Relaxed structures from a DFT study of the ligand transfer F* + SiHCl(CH3)2 → Cl* + SiHF(CH3)2, which hands Cl to a top Ga atom (originally bonded to 5 F) on GaF3(01-12) at its fivefold site

They can include metastable forms and reference structures, such as a clean host or a free molecule. Learned potentials proposed many of the starting structures, and made any amorphous part.

A slab (C2ClF144Ga48H7Si), relaxed in r2SCAN+rVV10 with the first 56 atoms held:
203
Lattice="14.2072 0 0 0.9766 14.1736 0 0 0 27.5" pbc="T T F"
F 6.819 0.623 6
F 13.922 0.623 6
F 3.511 4.167 6.001
F 10.614 4.166 6
F 7.306 7.71 6
F 14.411 7.71 6
F 3.999 11.253 6
F 11.103 11.253 6
F 2.131 0.551 7.268
F 9.235 0.551 7.268
F 4.355 1.89 7.332
F 11.459 1.89 7.331
F 5.927 4.095 7.269
F 13.031 4.095 7.268
F 1.047 5.433 7.332
F 8.151 5.433 7.331
F 2.62 7.638 7.269
F 9.723 7.638 7.268
F 4.843 8.977 7.332
F 11.947 8.977 7.331
F 6.415 11.182 7.269
F 13.519 11.181 7.269
F 1.536 12.52 7.332
F 8.639 12.52 7.331
Ga 0.254 0.226 7.605
Ga 7.357 0.226 7.605
Ga 4.05 3.77 7.606
Ga 11.153 3.77 7.605
Ga 0.742 7.313 7.606
Ga 7.846 7.313 7.605
Ga 4.538 10.857 7.605
Ga 11.642 10.857 7.605
Ga 3.792 0.278 8.02
Ga 10.896 0.278 8.02
Ga 0.484 3.821 8.02
Ga 7.588 3.821 8.02
Ga 4.28 7.365 8.02
Ga 11.384 7.365 8.02
Ga 0.973 10.908 8.02
Ga 8.076 10.908 8.02
F 7.137 2.047 8.249
F 14.241 2.047 8.249
F 2.252 3.317 8.225
F 9.355 3.317 8.225
F 3.829 5.591 8.25
F 10.933 5.591 8.249
F 6.048 6.86 8.226
F 13.151 6.86 8.225
F 7.626 9.134 8.249
F 14.729 9.134 8.25
F 2.74 10.403 8.225
F 9.844 10.403 8.225
F 4.318 12.678 8.249
F 11.421 12.678 8.249
F 6.536 13.947 8.225
F 13.639 13.947 8.225
F 4.572 3.447 9.466
F 11.675 3.442 9.463
F 1.268 6.985 9.462
F 8.365 6.989 9.465
F 5.065 10.533 9.464
F 12.145 10.553 9.488
F 1.757 14.077 9.464
F 8.855 14.079 9.467
F 3.42 0.881 9.711
F 10.521 0.872 9.712
F 7.214 4.421 9.711
F 14.324 4.414 9.716
F 3.908 7.966 9.711
F 11.006 7.96 9.708
F 7.715 11.512 9.712
F 14.815 11.514 9.708
F 5.769 0.89 10.86
F 12.875 0.883 10.851
F 1.017 2.242 10.883
F 8.117 2.245 10.876
F 2.461 4.428 10.867
F 9.564 4.429 10.86
F 4.811 5.787 10.874
F 11.912 5.778 10.863
F 6.258 7.973 10.861
F 13.363 7.964 10.853
F 1.518 9.323 10.861
F 8.605 9.33 10.874
F 2.958 11.518 10.852
F 10.063 11.525 10.907
F 5.302 12.876 10.872
F 12.404 12.867 10.907
Ga 0.469 0.464 11.214
Ga 7.573 0.467 11.219
Ga 4.266 4.011 11.216
Ga 11.369 4.007 11.214
Ga 0.96 7.553 11.209
Ga 8.063 7.555 11.217
Ga 4.758 11.098 11.215
Ga 11.866 11.09 11.274
Ga 4.028 0.474 11.479
Ga 11.13 0.47 11.478
Ga 0.72 4.014 11.494
Ga 7.823 4.017 11.48
Ga 11.618 7.55 11.471
Ga 4.515 7.56 11.479
Ga 1.216 11.096 11.473
Ga 8.314 11.105 11.482
F 2.219 0.053 11.827
F 9.319 0.058 11.835
F 3.735 2.302 11.843
F 10.835 2.301 11.834
F 6.013 3.598 11.83
F 13.116 3.595 11.832
F 0.428 5.846 11.839
F 7.526 5.845 11.84
F 2.707 7.138 11.828
F 9.806 7.13 11.825
F 4.226 9.389 11.841
F 11.315 9.366 11.835
F 13.63 10.649 11.811
F 6.503 10.684 11.825
F 0.923 12.926 11.839
F 8.01 12.936 11.84
F 0.099 1.102 12.982
F 7.199 1.112 12.987
F 10.997 4.639 12.987
F 3.9 4.651 12.986
F 0.592 8.194 12.978
F 7.691 8.187 12.989
F 4.395 11.737 12.986
F 11.562 11.675 13.06
F 4.566 0.132 13.236
F 11.684 0.167 13.229
F 8.358 3.678 13.24
F 5.053 7.218 13.237
F 12.15 7.167 13.218
F 1.785 10.746 13.218
F 8.828 10.756 13.236
F 1.248 3.688 13.255
F 2.48 1.026 14.448
F 13.381 4.573 14.449
F 2.967 8.111 14.447
F 12.44 9.469 14.372
F 13.916 11.668 14.385
F 9.576 1.055 14.455
F 4.86 2.439 14.481
F 11.965 2.449 14.503
F 6.273 4.57 14.458
F 1.547 5.983 14.481
F 8.645 5.984 14.484
F 10.064 8.1 14.461
F 5.345 9.523 14.485
F 6.762 11.653 14.472
F 2.055 13.07 14.473
F 9.131 13.08 14.474
Ga 0.677 0.69 14.665
Ga 7.778 0.7 14.672
Ga 4.472 4.236 14.671
Ga 11.575 4.246 14.676
Ga 1.166 7.787 14.664
Ga 8.26 7.783 14.678
Ga 4.961 11.324 14.675
Ga 12.132 11.271 14.807
Ga 4.278 0.675 15.093
Ga 11.379 0.677 15.083
Ga 0.962 4.231 15.141
Ga 8.074 4.22 15.097
Ga 4.765 7.76 15.093
Ga 11.875 7.77 15.059
Ga 1.459 11.31 15.064
Ga 8.574 11.306 15.092
F 10.393 10.846 15.336
F 13.245 0.236 15.374
F 6.133 0.25 15.375
F 0.516 2.361 15.426
F 7.615 2.372 15.441
F 2.827 3.777 15.36
F 9.931 3.795 15.378
F 4.307 5.909 15.435
F 11.424 5.918 15.436
F 6.616 7.325 15.377
F 13.731 7.338 15.36
F 1.009 9.459 15.434
F 8.098 9.45 15.443
F 3.317 10.87 15.364
F 4.8 12.998 15.436
F 11.871 13.036 15.372
F 12.732 10.855 16.604
F 3.912 1.231 16.702
F 11.044 1.211 16.712
F 7.722 4.778 16.709
F 4.399 8.315 16.704
F 11.552 8.301 16.695
F 1.163 11.858 16.702
F 8.233 11.867 16.708
Cl 0.549 4.853 17.149
Si 12.587 10.896 18.297
H 12.267 13.34 18.278
H 13.54 8.653 18.425
H 14.804 9.906 18.524
H 11.176 10.526 18.512
H 13.974 12.9 18.465
C 13.798 9.626 18.845
C 12.955 12.638 18.755
H 12.86 12.765 19.836
H 13.8 9.537 19.933

A slab (C2ClF144Ga48H7Si), relaxed in r2SCAN+rVV10 with the first 56 atoms held:
203
Lattice="14.2072 0 0 0.9766 14.1736 0 0 0 27.5" pbc="T T F"
F 6.819 0.623 6
F 13.922 0.623 6
F 3.511 4.167 6.001
F 10.614 4.166 6
F 7.306 7.71 6
F 14.411 7.71 6
F 3.999 11.253 6
F 11.103 11.253 6
F 2.131 0.551 7.268
F 9.235 0.551 7.268
F 4.355 1.89 7.332
F 11.459 1.89 7.331
F 5.927 4.095 7.269
F 13.031 4.095 7.268
F 1.047 5.433 7.332
F 8.151 5.433 7.331
F 2.62 7.638 7.269
F 9.723 7.638 7.268
F 4.843 8.977 7.332
F 11.947 8.977 7.331
F 6.415 11.182 7.269
F 13.519 11.181 7.269
F 1.536 12.52 7.332
F 8.639 12.52 7.331
Ga 0.254 0.226 7.605
Ga 7.357 0.226 7.605
Ga 4.05 3.77 7.606
Ga 11.153 3.77 7.605
Ga 0.742 7.313 7.606
Ga 7.846 7.313 7.605
Ga 4.538 10.857 7.605
Ga 11.642 10.857 7.605
Ga 3.792 0.278 8.02
Ga 10.896 0.278 8.02
Ga 0.484 3.821 8.02
Ga 7.588 3.821 8.02
Ga 4.28 7.365 8.02
Ga 11.384 7.365 8.02
Ga 0.973 10.908 8.02
Ga 8.076 10.908 8.02
F 7.137 2.047 8.249
F 14.241 2.047 8.249
F 2.252 3.317 8.225
F 9.355 3.317 8.225
F 3.829 5.591 8.25
F 10.933 5.591 8.249
F 6.048 6.86 8.226
F 13.151 6.86 8.225
F 7.626 9.134 8.249
F 14.729 9.134 8.25
F 2.74 10.403 8.225
F 9.844 10.403 8.225
F 4.318 12.678 8.249
F 11.421 12.678 8.249
F 6.536 13.947 8.225
F 13.639 13.947 8.225
F 4.571 3.447 9.466
F 11.675 3.443 9.463
F 1.268 6.985 9.462
F 8.365 6.989 9.464
F 5.064 10.534 9.464
F 12.144 10.553 9.488
F 1.756 14.078 9.464
F 8.854 14.079 9.466
F 3.42 0.88 9.71
F 10.521 0.871 9.712
F 7.214 4.421 9.71
F 14.325 4.414 9.716
F 3.908 7.966 9.71
F 11.006 7.961 9.707
F 7.714 11.512 9.711
F 14.816 11.513 9.709
F 5.768 0.889 10.859
F 12.874 0.883 10.852
F 1.017 2.242 10.884
F 8.116 2.244 10.875
F 2.462 4.427 10.868
F 9.563 4.429 10.859
F 4.81 5.787 10.873
F 11.912 5.778 10.86
F 6.257 7.972 10.86
F 13.363 7.965 10.853
F 1.519 9.322 10.862
F 8.604 9.33 10.872
F 2.958 11.517 10.854
F 10.062 11.524 10.907
F 5.301 12.875 10.873
F 12.403 12.866 10.906
Ga 0.468 0.464 11.215
Ga 7.572 0.467 11.219
Ga 4.266 4.011 11.217
Ga 11.369 4.006 11.214
Ga 0.96 7.553 11.211
Ga 8.063 7.554 11.215
Ga 4.758 11.098 11.216
Ga 11.866 11.09 11.275
Ga 4.027 0.473 11.479
Ga 11.13 0.469 11.479
Ga 0.72 4.014 11.495
Ga 7.823 4.017 11.48
Ga 11.618 7.55 11.47
Ga 4.515 7.56 11.479
Ga 1.216 11.096 11.475
Ga 8.314 11.105 11.481
F 2.219 0.052 11.827
F 9.318 0.057 11.833
F 3.735 2.302 11.842
F 10.833 2.301 11.832
F 6.013 3.598 11.829
F 13.115 3.595 11.831
F 0.427 5.846 11.838
F 7.526 5.845 11.839
F 2.708 7.137 11.829
F 9.806 7.131 11.823
F 4.226 9.388 11.841
F 11.315 9.366 11.836
F 13.629 10.648 11.811
F 6.503 10.684 11.826
F 0.923 12.925 11.839
F 8.01 12.935 11.841
F 0.101 1.101 12.983
F 7.197 1.11 12.986
F 10.998 4.641 12.985
F 3.902 4.651 12.986
F 0.594 8.193 12.98
F 7.69 8.189 12.986
F 4.397 11.736 12.988
F 11.559 11.674 13.06
F 4.565 0.131 13.237
F 11.682 0.161 13.227
F 8.358 3.677 13.238
F 5.052 7.217 13.237
F 12.153 7.168 13.217
F 1.785 10.747 13.22
F 8.826 10.754 13.236
F 1.248 3.689 13.257
F 9.574 1.05 14.446
F 12.438 9.469 14.379
F 13.914 11.67 14.379
F 2.478 1.025 14.452
F 4.86 2.438 14.478
F 11.966 2.447 14.48
F 6.274 4.569 14.461
F 13.382 4.572 14.452
F 1.545 5.982 14.48
F 8.65 5.982 14.478
F 2.968 8.11 14.457
F 10.065 8.102 14.455
F 5.342 9.522 14.48
F 6.761 11.648 14.485
F 2.056 13.069 14.476
F 9.126 13.077 14.48
Ga 0.675 0.689 14.668
Ga 7.777 0.701 14.672
Ga 4.472 4.235 14.672
Ga 11.576 4.241 14.673
Ga 1.165 7.786 14.667
Ga 8.262 7.78 14.673
Ga 4.956 11.322 14.678
Ga 12.132 11.275 14.808
Ga 4.277 0.675 15.093
Ga 11.379 0.678 15.081
Ga 0.962 4.23 15.142
Ga 8.077 4.219 15.097
Ga 4.768 7.758 15.094
Ga 11.875 7.767 15.057
Ga 1.455 11.312 15.068
Ga 8.573 11.302 15.09
F 10.393 10.845 15.335
F 6.132 0.25 15.376
F 13.242 0.234 15.369
F 0.513 2.362 15.425
F 7.616 2.373 15.44
F 2.828 3.774 15.359
F 9.933 3.79 15.374
F 4.307 5.907 15.436
F 11.422 5.916 15.429
F 6.619 7.319 15.37
F 13.729 7.337 15.362
F 8.099 9.445 15.445
F 1.006 9.458 15.434
F 3.313 10.869 15.37
F 4.8 12.998 15.437
F 11.868 13.038 15.377
F 12.735 10.855 16.605
F 3.918 1.236 16.703
F 11.044 1.242 16.697
F 7.73 4.785 16.707
F 4.418 8.313 16.707
F 11.541 8.283 16.697
F 1.145 11.856 16.702
F 8.245 11.854 16.715
Cl 0.56 4.856 17.151
H 10.224 11.451 18.207
Si 12.652 11.012 18.294
H 13.539 8.754 18.513
H 10.577 9.734 18.465
H 14.845 9.967 18.533
H 13.096 12.404 18.506
C 10.884 10.749 18.721
C 13.838 9.738 18.883
H 10.743 10.891 19.796
H 13.855 9.701 19.975
